S-for-Al substitution at the (211) twin boundary in θ-CuAl2, solute in place of a boundary-plane Al atom, 1 per 0.74 nm²; r2SCAN meta-GGA (remark: not checked against measurements; the solute relaxes over 1 Å off that site); segregation energy from a substitutional site in bulk CuAl2 (negative if bound): -0.04 eV